Simulation summary

Calculations on a (111) thin film of IrRh$_{3}$ (ca. 11 Å thick) with vdW-DF3-opt2 yield an electron work function of 5.56 eV.
With HSE06, we obtain for Cu$_{2}$InSn(001) surface (Pmmn) (21.3 Å thick film) an electronic DOS in a window of about ±0.2 eV centered on the Fermi energy of 0.305 states/eV per atom.